β-ZrF4(100) with one added ZrF4 unit, reaction Zr* + 4 F* + 3 Hacnac(g) → ZrF(acnac)3(g) + 3 HF(g) (acnac = 4-iminopent-2-en-2-olate) at the added Zr atom (originally bonded to 6 F), 1.54 nm² surface cell
functional: rev-vdW-DF2//r2SCAN+rVV10
remark: r2SCAN+rVV10 missed its lab check on which materials etch
ΔE_rxn per atom removed (overall reaction): 2.00 eV

fluorinated monoclinic ZrO2(-111), with 18.0 F per nm², reaction Zr* + 4 F* + 2 NMe3(g) → Zr vacancy + ZrF4(NMe3)2(g) at a top Zr atom (originally bonded to 6 F; already out on the surface, 6.4 Å from its lattice site), in a rebuilt form of the surface, 1.33 nm² cell
functional: RPBE//r2SCAN+rVV10
remark: not checked against measurements; the surface has many rebuilt forms, and lower ones may exist; the surface is metastable, as it has a lower form
ΔE_rxn per atom removed (overall reaction): 0.10 eV